First-principles data

Zr2GaSb3 in P-4m2 by r²SCAN -> imaginary dielectric function ε_2 (interband only) at 3 eV 22, imaginary dielectric function ε_2 (interband only) at 5 eV 13
Zn11MgSc in C2/m, #12 by r²SCAN -> imaginary dielectric function ε_2 (interband only) at 3 eV 20, imaginary dielectric function ε_2 (interband only) at 5 eV 3.5
SnAu6Sb in I4/mmm, #139 by r²SCAN -> imaginary dielectric function ε_2 (interband only) at 3 eV 12, imaginary dielectric function ε_2 (interband only) at 5 eV 5.0
SnAu4Ba2Sb3 in P-4m2, #115 by r2SCAN+rVV10 -> imaginary dielectric function ε_2 (interband only) at 3 eV 13, imaginary dielectric function ε_2 (interband only) at 5 eV 7.0
LaPdAgGe2 in I-4m2 by r²SCAN -> imaginary dielectric function ε_2 (interband only) at 0.5 eV 18, imaginary dielectric function ε_2 (interband only) at 0.75 eV 23, imaginary dielectric function ε_2 (interband only) at 1 eV 20, imaginary dielectric function ε_2 (interband only) at 1.25 eV 13, imaginary dielectric function ε_2 (interband only) at 1.5 eV 12, imaginary dielectric function ε_2 (interband only) at 2 eV 13
IrLa2Ge3 in P6/mmm, #191 by r²SCAN -> imaginary dielectric function ε_2 (interband only) at 3 eV 12, imaginary dielectric function ε_2 (interband only) at 5 eV 9.6
PdNi3Sr2Sb4 in P-4m2, #115 by r²SCAN -> imaginary dielectric function ε_2 (interband only) at 3 eV 8.1, imaginary dielectric function ε_2 (interband only) at 5 eV 7.7
Ga2Nd in P6/mmm, #191 by r²SCAN -> imaginary dielectric function ε_2 (interband only) at 3 eV 14, imaginary dielectric function ε_2 (interband only) at 5 eV 9.2
Mg4Y3S8 in C2/m, #12 by r²SCAN -> imaginary dielectric function ε_2 (interband only) at 3 eV 0.44, imaginary dielectric function ε_2 (interband only) at 5 eV 6.4
Sn6NiCo in C2/m, #12 by r²SCAN -> imaginary dielectric function ε_2 (interband only) at 0.5 eV 84, imaginary dielectric function ε_2 (interband only) at 0.75 eV 91, imaginary dielectric function ε_2 (interband only) at 1 eV 80, imaginary dielectric function ε_2 (interband only) at 1.25 eV 47, imaginary dielectric function ε_2 (interband only) at 1.5 eV 38, imaginary dielectric function ε_2 (interband only) at 2 eV 26
SnBa in Cmcm, #63 by r²SCAN -> imaginary dielectric function ε_2 (interband only) at 3 eV 14, imaginary dielectric function ε_2 (interband only) at 5 eV 5.2
Zn2Au6Pd in C2/m, #12 by r²SCAN -> imaginary dielectric function ε_2 (interband only) at 3 eV 7.8, imaginary dielectric function ε_2 (interband only) at 5 eV 5.0
Al2Zn2Cu7 in Imm2, #44 by r²SCAN -> imaginary dielectric function ε_2 (interband only) at 3 eV 13, imaginary dielectric function ε_2 (interband only) at 5 eV 5.8
Sc3Pd2PtGa3 in P-62m by r²SCAN -> imaginary dielectric function ε_2 (interband only) at 0.5 eV 27, imaginary dielectric function ε_2 (interband only) at 0.75 eV 26, imaginary dielectric function ε_2 (interband only) at 1 eV 26, imaginary dielectric function ε_2 (interband only) at 1.25 eV 31, imaginary dielectric function ε_2 (interband only) at 1.5 eV 19, imaginary dielectric function ε_2 (interband only) at 2 eV 26
Pt2ZnAl2 in P-3m1 by r²SCAN -> imaginary dielectric function ε_2 (interband only) at 0.5 eV 15, imaginary dielectric function ε_2 (interband only) at 0.75 eV 18, imaginary dielectric function ε_2 (interband only) at 1 eV 15, imaginary dielectric function ε_2 (interband only) at 1.25 eV 12, imaginary dielectric function ε_2 (interband only) at 1.5 eV 16, imaginary dielectric function ε_2 (interband only) at 2 eV 10
Zr2YCa3As6 in C2/m, #12 by r²SCAN -> imaginary dielectric function ε_2 (interband only) at 3 eV 6.0, imaginary dielectric function ε_2 (interband only) at 5 eV 9.2